Simulation summary

Compound	Space group	System	Method	Remark	Result
intermetallic Ti6Ru5Ir(001) surface	Immm	19.4 Å slab	MS-PBEl	-	electronic density of states near the Fermi level (within about 0.2 eV) 0.486 states/eV per atom
intermetallic Fe3Ga2(10-11) surface	R-3m	16.7 Å slab	EV93	-	electronic density of states near the Fermi level (within about 0.2 eV) 0.646 states/eV per atom; near-E_F spin polarization -32.00 %; largest single-site spin moment (m_max) 2.629 μ_B
Zr3NiCu2Al3	P-62m	(10-10) surface, 11.2 Å film	HSE06	-	electronic density of states near the Fermi level (within about 0.2 eV) 0.341 states/eV per atom
Nb2W	-	(001) film, about 10 Å thick, with Si for the outermost Nb	HSE06	-	electronic density of states near the Fermi level (within about 0.2 eV) 0.516 states/eV per atom
intermetallic NiAu2(110) surface	I4/mmm	4.0 Å slab	PBEsol	-	electronic density of states near the Fermi level (within about 0.2 eV) 1.508 states/eV per atom; near-E_F spin polarization -71.07 %; largest single-site spin moment (m_max) 0.514 μ_B
calcium palladium nickel phosphide CaPdNiP2	-	(100)-oriented film, ≈8 Å thick, Ca → Sr substitution at the outermost Ca sites	HSE06	-	electronic density of states near the Fermi level (within about 0.2 eV) 0.291 states/eV per atom
C1 Hf2 N2 Nb2(010) surface	Imm2	4.5 Å slab	r²SCAN	-	electronic density of states near the Fermi level (within about 0.2 eV) 0.538 states/eV per atom
intermetallic Ca3Mg2Ga4(010) surface	C2/m	9.0 Å slab	PBEsol	-	electronic density of states near the Fermi level (within about 0.2 eV) 0.572 states/eV per atom
intermetallic MgZnIn(11-20) surface	P-6m2	6.9 Å slab	r²SCAN	doubtful	electronic density of states near the Fermi level (within about 0.2 eV) 0.427 states/eV per atom
TaSe2	R-3m	sheet, 4 layers	HSEsol	-	electronic density of states near the Fermi level (within about 0.2 eV) 0.461 states/eV per atom
intermetallic BaCaZn	C2/m	-	r²SCAN	-	electronic density of states near the Fermi level (within about 0.2 eV) 1.129 states/eV per atom
intermetallic Ti2WNi	P4/mmm	-	PBEsol	-	electronic density of states near the Fermi level (within about 0.2 eV) 0.927 states/eV per atom; Fermi velocity averaged over the Fermi surface 3.158 10⁵ m/s; isotropic shear modulus μ (Hill approximation) 62.45 GPa; VRH Young's modulus 168.3 GPa; stiffness matrix element C11 261.2 GPa; stiffness matrix element C12 175.3 GPa
CsCl-type LiTl(110) surface	-	7.2 Å slab	r2SCAN+SOC	-	electronic density of states near the Fermi level (within about 0.2 eV) 0.375 states/eV per atom
intermetallic Rh2Pt5(100) surface	C2/m	8.6 Å slab	PBEsol	-	electronic density of states near the Fermi level (within about 0.2 eV) 1.783 states/eV per atom
β1-trinickel silicide(311) surface	-	5.2 Å slab	r²SCAN	-	electronic density of states near the Fermi level (within about 0.2 eV) 0.833 states/eV per atom
neptunium sulfide NpS2	P4/nmm	(001) facet, 22.4 Å slab	HSE06	-	electronic density of states near the Fermi level (within about 0.2 eV) 0.233 states/eV per atom; near-E_F spin polarization 35.51 %; largest single-site spin moment (m_max) 3.518 μ_B
magnesium zirconium antimonide MgZrSb	I4/mmm	(001) facet, 7.4 Å slab	r2SCAN+SOC	-	electronic density of states near the Fermi level (within about 0.2 eV) 0.517 states/eV per atom
samarium cobalt antimonide SmCoSb2	P4/nmm	-	vdW-DF2	-	electronic density of states near the Fermi level (within about 0.2 eV) 1.705 states/eV per atom; near-E_F spin polarization 72.58 %; largest single-site spin moment (m_max) 5.370 μ_B
Ag4Zn2Ga5	C2/m	(001) surface, 12.6 Å film	PBEsol	-	electronic density of states near the Fermi level (within about 0.2 eV) 0.311 states/eV per atom
intermetallic Co2PtNi2(10-11) surface	R-3m	8.9 Å slab	PBEsol	-	electronic density of states near the Fermi level (within about 0.2 eV) 1.299 states/eV per atom; near-E_F spin polarization -71.90 %; largest single-site spin moment (m_max) 1.971 μ_B
intermetallic TaW3(010) surface	Immm	6.7 Å slab	WC	doubtful	electronic density of states near the Fermi level (within about 0.2 eV) 0.929 states/eV per atom
intermetallic W4Mo3(11-20) surface	R3m	6.7 Å slab	r²SCAN	-	electronic density of states near the Fermi level (within about 0.2 eV) 0.823 states/eV per atom
Hf3Au2CuAl3	P-62m	-	r²SCAN	-	electronic density of states near the Fermi level (within about 0.2 eV) 0.325 states/eV per atom
CaPd2In7	I4/mmm	-	rev-vdW-DF2	-	electronic density of states near the Fermi level (within about 0.2 eV) 0.356 states/eV per atom
intermetallic La6RhSn2(10-10) surface	P-62m	22.0 Å slab	r2SCAN+D3(BJ)-ATM+SOC	-	electronic density of states near the Fermi level (within about 0.2 eV) 1.004 states/eV per atom
intermetallic Fe3Pt(0001) surface	R-3m	4.3 Å slab	HSE06	-	electronic density of states near the Fermi level (within about 0.2 eV) 0.285 states/eV per atom; near-E_F spin polarization -24.60 %; largest single-site spin moment (m_max) 3.241 μ_B
intermetallic Hf2MoRu(110) surface	P4/mmm	11.4 Å slab	HSEsol	-	electronic density of states near the Fermi level (within about 0.2 eV) 0.863 states/eV per atom
intermetallic NbRhAl2	-	(110)-oriented film, thickness: approx. 8 Å, indexing: ordered cell	HSE06	-	electronic density of states near the Fermi level (within about 0.2 eV) 0.453 states/eV per atom
strontium magnesium zinc germanide SrMgZn2Ge2	P-3m1	-	GAM	-	electronic density of states near the Fermi level (within about 0.2 eV) 0.243 states/eV per atom
strontium platinum copper silicide SrPt2CuSi2	-	(10-10)-oriented film, ~11 Å thick, indexed on the ordered crystal's axes, outermost Pt replaced by Ni	HSE12	doubtful	electronic density of states near the Fermi level (within about 0.2 eV) 0.242 states/eV per atom
lanthanum rhodium phosphide LaRhP	I41md	-	PBEsol	-	electronic density of states near the Fermi level (within about 0.2 eV) 0.556 states/eV per atom
Ge1 La1 N1 Ru2	Cmcm	-	r2SCAN+SOC	-	electronic density of states near the Fermi level (within about 0.2 eV) 0.454 states/eV per atom